Simulation summary

Formula & Symmetry & System & Functional & Remark & Result \\
\hline
post-reaction complex in the gas-phase reaction of Al(CH$_{3}$)$_{3}$ with SiCl(OSiH$_{3}$)$_{3}$ to give Al(CH$_{3}$)$_{2}$Cl and Si(CH$_{3}$)(OSiH$_{3}$)$_{3}$ & - & singlet; second reactant: a molecular model of a chloride; surface modeled: silica & r²SCAN-D4//ωB97X-D3(BJ) & not checked against measurements & H − H(separated reactants) at 298 K -159.5 kJ mol⁻¹ \\
nickel monosilicide (NiSi) & Pnma, #62 & random distribution of interstitial carbon, 3.1 defects per 100 lattice sites, starting position selected by DFT screening & r²SCAN on PBEsol geometries & the interstitials may not be on their most stable site & approx. Ni share of PDOS(E$_{F}$) 81 %; approx. Si share of PDOS(E$_{F}$) 17 %; approx. C share of PDOS(E$_{F}$) 2 % \\